First-principles data

1. ordered Ta0.75Nb0.25C (space group R-3m): DFT-r2SCAN enthalpy of formation -0.73 eV atom⁻¹
2. GaB3N3P (11-20) (space group P3m1), t_film = 4.3 Å: DFT-PBEsol surface energy γ 0.84 J/m²